We ran r2SCAN on a Zn atom (bonded to 4 O; 3.78 Å from the defect) at an O vacancy with one H 3.1 Å away (charge -1; as H on metal; the missing O was bonded to 1 In, 1 Ga and 2 Zn; the metals nearest to the vacant site are In at 1.7 Å, In at 2.1 Å, Zn at 2.2 Å, Ga at 2.7 Å and Zn at 3.2 Å) in amorphous phase of In-Ga-Zn-O with 1:1:2 cation stoichiometry (remark: not checked against measurements; a learned potential made the glass; metals trap two of the electrons, and in HSE06 such forms are almost never as stable as charge +1; includes a lasting rearrangement of the glass; without the cell's charged background, about 0.2 eV higher per unit of positive charge; with the core hole its sign may differ) and found that its initial-state Zn 1s core-level binding energy shift relative to the Zn average in the defect-free film is 0.34 eV and its initial-state Zn 1s core-level binding energy shift relative to the same atom in the defect-free structure is -0.23 eV.

We ran LC-ωPBE on a threefold-coordinated As with a dangling bond, bonded to one As, one Ga and one In, near the interface of Al₂O₃ on the As-terminated In₀.₅Ga₀.₅As(001) surface (1.4 Å into the In0.5Ga0.5As from interface 2, the lower As-terminated (001) face of In0.5Ga0.5As against Al2O3, total charge 0, reaction: among the atoms of As• + H2S, a step that forms As-S) (remark: one path at one site in one model; a more direct path may be much lower; a doubtful saddle; no saddle lies above both ends; not checked against measurements) and found that its ETS − EFS is 0.18 eV.

When V_S with NH added near the interface between amorphous Al₂O₃ and monolayer MoS₂ (1.5 Å from interface 1 in monolayer MoS₂) is calculated with r²SCAN+rVV10 (remark: one site in one model; one charge is only metastable; the passivant doesn't stay bonded at the defect; the same calculation in HSE06 missed its lab check), the CTL (+1/0) referenced to the VBM of single-layer MoS₂ is -0.02 eV.

When a substitutional Zr impurity at the Ti site in Ti₃SiC₂ (P6₃/mmc) (energetically preferred site among the inequivalent ones) is calculated with RPBE on r²SCAN geometries (remark: not checked against measurements), the dissolution energy of Zr with elemental bulk Zr and Ti as reference states is 0.31 eV.

When an O atom (bonded to 3 Ga; 2.77 Å from the defect) at interstitial H (charge -1; as H on metal; nearest metals Ga at 1.6 Å, Zn at 1.9 Å, Ga at 3.0 Å, Ga at 3.2 Å and Ga at 3.2 Å) in gallium zinc oxide (amorphous, 5 Ga per 1 Zn) is calculated with r2SCAN (remark: not checked against measurements; a learned potential made the glass; usually not the lowest form at this charge; without the cell's charged background, about 0.2 eV higher per unit of positive charge; with the core hole its sign may differ), the initial-state O 1s core-level binding energy shift relative to the O average in the defect-free film is 0.56 eV and the initial-state O 1s core-level binding energy shift relative to the same atom in the defect-free structure is 0.12 eV.

We ran r²SCAN+rVV10//rev-vdW-DF2 on CH₃CH₂I(ads) → C₂H₅(ads) + I(ads) on Mo(110) at a Br precoverage of 5.3 nm⁻² (simulation cell of 1.12 nm² in the surface plane) (remark: the same calculation in rev-vdW-DF2 missed its lab check on clean surfaces' barriers; the layer rearranges into a higher form than its reference, and a lower one may exist) and found that its transition-state energy relative to the adsorbed reactant is 0.57 eV, its reverse Ea relative to isolated adsorbed products is 1.97 eV and its transition-state energy relative to that on the clean surface, both referenced to the gas phase is 0.83 eV.

We ran TASK on r²SCAN geometries on MgZnO₂ (Pmc2₁) with 12.5% Ge substitution for Zn (2.6×10²¹ cm⁻³) (ordered alloy, periodic neutral dopants, undoped r2SCAN lattice parameters, site sym. m, w/o SOC) (remark: not checked against measurements) and found that its theoretical Eg (undoped host) is 3.776 eV.

We ran HSE06 on a substitutional S impurity at the Si site in zinc-blende Si₀.₅Ge₀.₅ (an ordered alloy, charge +1, spin 1/2, about Td symmetry, nucleus: Ge with 4 Si at 2.40 Å, 6.69 Å from the atom with the most spin, mean of 12 alike) (remark: the isotropic part lacks core polarization) and found that its ⁷³Ge A-tensor principal component with the smallest absolute value is -2.82 MHz, its ⁷³Ge principal hyperfine coupling constant of intermediate magnitude is -2.83 MHz and its principal ⁷³Ge HFCC of greatest magnitude is -2.85 MHz.

We ran r²SCAN-D4//ωB97X-D3(BJ) on the gas-phase dissociative ionization e⁻ + Cu(acac)(PMe3) → Cu(PMe3)⁺ + acac + 2 e⁻ (acac: acetylacetonato) (remark: not checked against measurements) and found that its thermodynamic threshold (T = 0 K) is 9.71 eV.

We ran ωB97M-V/C-PCM//B3LYP-D4 on aqueous Si-N scission with H₂PO₄⁻ as the etching species (Si(CH₃)₃-NHSiH₃ cluster for SiCN) (with 3 extra water molecules treated explicitly, 1 mol L⁻¹ etchant, direct pathway involving no adduct) (remark: this method missed its lab check) and found that its Gibbs free energy of association of the separated reactants into the reactant complex at 25 °C is 22.2 kJ mol⁻¹, its transition-state free energy relative to infinitely separated reactants at 25 °C (Si–O bond forms as Si–N bond breaks) is 115.2 kJ mol⁻¹ and its G(product complex) − G(separated reactants) at 25 °C is -25.1 kJ mol⁻¹.

We ran r2SCAN on a Si vacancy with added H near the interface of pseudomorphic Si0.75Ge0.25 on Si(001) (3.4 Å from interface 1 on the Si side) (remark: one site in one model; a nearby site is lower; a lower state of another sort isn't counted; not checked against measurements) and found that its binding energy (positive if bound) relative to interstitial H 6.8 Å into the Si (Fermi level at the VBM of Si0.75Ge0.25) is 2.08 eV.

We ran transition-state theory with Eckart tunneling on PBE0-D3(BJ)//ωB97X-D3(BJ) on the formation of RuH(CH₂CHCH₂)₂(CH₃O) from Ru(CH₂CHCH₂)₂ and CH₃OH by gas-phase oxidative addition (remark: the same calculation in ωB97M-V missed its lab check on rates; may be far slower at low pressure) and found that its log10 k_HPL at 100 °C (k in cm³/molecule/s) is -18.4, its log10 k_HPL at 200 °C (k in cm³/molecule/s) is -17.6, its log10 k_HPL at 300 °C (k in cm³/molecule/s) is -17.0 and its log10 k_HPL at 400 °C (k in cm³/molecule/s) is -16.6.

When a hydroxyl's O at interstitial H (charge -1; with two electrons trapped on metals) in amorphous phase of In-Ga-Zn-O with 1:4:1 cation stoichiometry is calculated with LAK on r²SCAN geometries (remark: such values missed their lab check; a learned potential made the glass; some sites may ionize in a larger cell; some sites aren't minima in HSE06; most sites include a lasting rearrangement of the glass; most sites are probably less stable than at charge +1), the mean absolute ¹⁷O NQCC (C_Q) for the 4 sites with a first coordination shell of 1 In and 2 Ga is 5.60 MHz and the ¹⁷O quadrupole coupling constant magnitude C_Q averaged over the 4 sites where the ¹⁷O bonds to 1 In, 1 Ga and 1 Zn is 5.99 MHz.

When an ordered monolayer of the sulfonic acid C12H26O3S (R-SO3H → RSO3* + H*, R = dodecyl, H* on a surface anion) on uncoated rutile-phase GeO₂(110) (areal density 3.74 nm⁻², 2-molecule supercell) is calculated with rev-vdW-DF2 (remark: not checked against measurements; sensitive to the slab's thickness), the energy of reaction per attached molecule starting from the unfunctionalised substrate and the gas (negative if downhill) is -2.88 eV and the area-normalized reaction energy with respect to the uncoated substrate and the vapor (negative values favorable) is -10.8 eV/nm².

We ran RPBE on r²SCAN+rVV10 geometries on (0001)-oriented wurtzite Al₀.₆₇Sc₀.₃₃N between shorted (111)-oriented platinum electrodes (8 cation planes thick, ordered alloy with zigzag chains of the rarer cation, fcc Pt strained to fit the film, abrupt single-domain model, polarized from bottom to top, with one added N atom in the bottom electrode, one per 55 Å², neutral cell) (remark: not checked against measurements) and found that its added-N formation energy with N₂ at 0 K as reference, no corrections is 1.62 eV.

When an ordered monolayer of the alcohol C12H26O (R-OH → RO* + H*, R = dodecyl, H* on a surface anion) on bare RuO2(110) (2.55 molecules per nm², 1 per cell) is calculated with rev-vdW-DF2 (remark: not checked against measurements; r2SCAN+rVV10's magnetism here may be an artefact), the WF of the uncoated surface is 5.70 eV.

We ran r²SCAN+rVV10//rev-vdW-DF2 on the reaction SiBrI3* → SiI3* + Br* on Si-terminated Mo5Si3(110) (remark: the same calculation in rev-vdW-DF2 missed its lab check) and found that its transition-state energy relative to the adsorbed reactant is 0.55 eV and its transition-state energy relative to the gas-phase reactant is -1.98 eV.

When a 6-atom Zn cluster on hydroxylated monoclinic HfO₂(1̄11), with 2.3 terminal OH and 2.3 bridging OH per nm² (most stable isomer lying flat on the surface) is calculated with r²SCAN+rVV10 (remark: the flat form may be barely stable, or a saddle; the flat form isn't level), the min. d(Zn–Zn), intracluster is 2.43 Å, the d_min(O_surf) is 1.99 Å, the cluster charge by Bader (QTAIM) partitioning is 0.41 e, the sum of the Hirshfeld spin moments of the cluster atoms is 0.0 Bohr magnetons and the E_adh, frozen free-cluster reference (positive = bound) is 2.92 eV.

We ran ωB97M-V/SMD//B3LYP-D4 on the fourth intermediate in the aqueous cleavage of the Si-Ge bond of SiF3-Ge(GeH3)3 (a cluster model of SiGe) by OH⁻ (3 further explicit waters, etchant at 1 mol/L, associative path; at this point: with the bond broken and a new group on the center) and found that its intrinsic atomic orbital (IAO) charge on the Si center is 2.01 e and its IAO-derived partial atomic charge on the Ge being displaced is -0.43 e.

When the reaction Ga(OCH3)* + F* + CH3OH(g) → Ga(OCH3)2* + HF(g) at a top Ga atom (originally bonded to 6 F) on GaF₃(011̄2) surface at a six-coordinate site (lateral cell area of 2.01 nm²) is calculated with r²SCAN+rVV10 (remark: not checked against measurements; a state may be metastable), the ligand-uptake reaction energy is -0.03 eV.

We ran HSE06 ΔSCF on r²SCAN geometries on a Zn atom (with a share of the trapped electrons; neighbours O at 1.96 and 2.00 Å; H at 2.09 Å; nearest metal Zn at 2.46 Å; 1.55 Å from the defect) at an O vacancy holding one H (charge -1; as H on metal; the missing O was bonded to 4 Zn; nearest metals Zn at 1.6 Å, Zn at 1.8 Å, Zn at 2.1 Å, Zn at 2.3 Å and Zn at 3.1 Å) in gallium zinc oxide (amorphous, 1 Ga per 5 Zn) (remark: not checked against measurements; a learned potential made the glass; it may ionize in a larger cell; metals trap two of the electrons, and in HSE06 such forms are almost never as stable as charge +1; without the cell's charged background, about 0.2 eV higher per unit of positive charge) and found that its Zn 2p core-level shift (CLS) from the mean Zn binding energy in the pristine film is 0.00 eV.

When the gas-phase dissociation MgCp(NHtBu) → MgCp + NHtBu is calculated with B2GP-PLYP-D3(BJ)//ωB97X-D3(BJ) (remark: not checked against measurements), the bond dissociation energy D_0 is 3.31 eV.

When an O atom (in CH3O2; bonded to C, and to Si of the surface) of reacted HCOOH (turned into CH3O2 (with H from the slab, on Si)) on hydrogen-terminated silicon (110) with one hydrogen atom on each outermost silicon atom (at a coverage of 0.80/nm²) is calculated with HSE06 ΔSCF on r²SCAN+rVV10 geometries (remark: other products may be lower), the O 1s core-level binding energy (CLBE, from the surface's pre-adsorption vacuum level, aligned to one measured peak) is 536.38 eV.

We ran DD-r²SCAN on Ga on Al's site next to a vacancy of Al in wurtzite AlN (P63mc) (net spin 2 μB at charge +1 and 3 μB at charge 0) (remark: may be a broken-symmetry spin state; such values missed their lab check) and found that its vertical emission energy for radiative electron capture at charge state +1 is 4.49 eV, its vertical defect-to-conduction-band transition energy, initial charge 0 is 5.62 eV, its photon energy of vertical emission on hole capture at charge 0, if radiative is 1.03 eV and its E_opt (vertical), hole photoionization to the valence band from charge +1 is 2.16 eV.